Computed values

HSE06 run on Sr2FeCuO4 [C2/m], at 4.5 GPa finished: computed band-gap energy = 2.4 eV